Simulation summary

We ran DFT-r2SCAN on a Ga atom (bonded to 4 O; 2.47 Å from the defect) at interstitial H (charge -1; as a hydroxyl; nearest metals Ga at 2.5 Å, Ga at 2.6 Å, Zn at 2.6 Å, In at 2.7 Å and Ga at 2.8 Å) in amorphous phase of InGaZnO4 (270 K/ps quench) (remark: such values missed their lab check; a learned potential made the glass; it may ionize in a larger cell; metals trap two of the electrons, and in HSE06 such forms are almost never as stable as charge +1; includes a lasting rearrangement of the glass) and found that its ⁷¹Ga QCC (C_Q) is -12.8 MHz and its electric-field-gradient (EFG) asymmetry η is 0.33.
When a Ga atom (bonded to 4 O; 3.03 Å from the defect) at an O vacancy holding two H (charge +2; as one H on metal and a hydroxyl; the missing O was bonded to 3 Ga; nearest metals Ga at 1.8 Å, Ga at 1.9 Å, Ga at 2.4 Å, Ga at 3.1 Å and Ga at 3.5 Å) in amorphous form of Ga2O3 is calculated with LAK on r²SCAN geometries (remark: such values missed their lab check; a learned potential made the glass; the sign means little, as η is near 1), the ⁷¹Ga QCC (C_Q) is 17.5 MHz.